{"formula": "Li4Zn3O5 (lithium zinc oxide)", "sg": "No. 5", "case": "temperature: 300, carriers: holes, doping: 19", "xc": "r2SCAN's bands with HSE06's correction to the gap (without spin-orbit coupling)", "calculated band gap of the bands used [eV]": 3.86}
{"formula": "CdZnGe2O6", "sg": "R3", "case": "temperature: 300, carriers: electrons, doping: 19", "xc": "r2SCAN's bands with HSE06's correction to the gap (without spin-orbit coupling)", "calculated band gap of the bands used [eV]": 3.82}
{"formula": "KMgH3", "sg": "Pm-3m", "case": "temperature: 300, carriers: holes, doping: 19", "xc": "r2SCAN's bands with HSE06's correction to the gap (without spin-orbit coupling)", "calculated band gap of the bands used [eV]": 3.56}